At the r2SCAN level, SrPt5Ga2 (space group Immm) shows a reflectivity (450 nm) of 61 %, a reflectivity (550 nm) of 58 %, a reflectivity (633 nm) of 58 % and a reflectivity (650 nm) of 58 %.

At the r2SCAN+rVV10 level, Rb3Au3Cl8 (space group C2/c) shows a ratio of bulk modulus to shear modulus of 2.98, a longitudinal speed of sound of 2.43 km/s, a transverse wave speed cT of 1.17 km/s, an average elastic wave velocity vm of 1.32 km/s, a TD of 130 K and an amorphous limit of the lattice thermal conductivity of 0.29 W/(m·K).

At the r2SCAN level, AgGe2As3 (space group Cc) shows a mean Bader charge on silver atoms of 0.10 e, a mean Bader charge on germanium atoms of 0.49 e and a mean Bader charge on arsenic atoms of -0.36 e.

According to r2SCAN+U, FeGeF6 (space group P-1) has an elastic stiffness constant C45 of -6.0 GPa, an elastic stiffness constant C46 of -8.9 GPa and an elastic stiffness constant C56 of -2.6 GPa.